Computed values

In2Al4P5Sb in P3m1, neutral Al vacancy (site 1 of 4), 36-atom cell, from the pure elements by GGA-PBEsol => formation energy 1.70 eV
Sc<sub>2</sub>Au<sub>4</sub>ZnGa in R-3m, (11-20) slab, film thickness 9.2 Å by HISS => density of states within about 0.2 eV of the Fermi level 0.434 states/eV per atom
Sc<sub>2</sub>Al<sub>3</sub>Ge<sub>2</sub> in C2/m, (100) slab, film thickness 9.6 Å by HISS => work function 3.99 eV
Sc<sub>3</sub>TiIr<sub>4</sub> in P4/mmm by r²SCAN => volume 16.2 Å³/atom
NbWMo<sub>2</sub> in Immm, (100) slab, film thickness 6.3 Å by r²SCAN => work function 4.03 eV
MgScZnIn in F-43m, (110) slab, film thickness 21.6 Å by r²SCAN => work function 4.18 eV
IrGaAl4 in I41/amd, (010) surface, 8.4 Å film by OFR2 => work function 4.45 eV
NaSnF<sub>2</sub>Cl in P2<sub>1</sub>/m by HSE (remark: doubtful) => hole mass (harmonic mean over directions) 1.494 m_e
vanadium dioxide(R), (100) slab, film thickness 11.3 Å by GGA-PBEsol => magnetic moment 0.33 μB/atom
TiPd<sub>2</sub>Au<sub>4</sub> in C2/m by HSE => density of states within about 0.4 eV of the Fermi level 0.371 states/eV per atom
Cr<sub>3</sub>Ir in Pm-3n, substitutional ruthenium impurity at the chromium site, sublattice concentration 1/24 by GGA-PBEsol => density of states within about 0.4 eV of the Fermi level 1.302 states/eV per atom
Hg2Zn3Se3Te2 in Cm by PET-OMAD-S (machine-learned potential) => bulk modulus 51 GPa
RuCu3Al8 in Pm-3m, neutral Al-on-Cu antisite, 24-atom cell by HISS => density of states within about 0.4 eV of the Fermi level 0.310 states/eV per atom
Fe2Pt2PdMn2Ni in C2/m by PBEsol+DMFT => largest lasting moment of a d shell in the paramagnet 3.575 μB, largest instantaneous moment of a d shell 3.734 μB
TaNbSi in Fmmm, (110) slab, film thickness 4.4 Å by GGA-PBEsol => surface energy 2.50 J/m2
Pd<sub>4</sub>Sn in Fdd2 by GGA-PBEsol (remark: without LO-TO splitting) => highest zone-center phonon 212 cm-1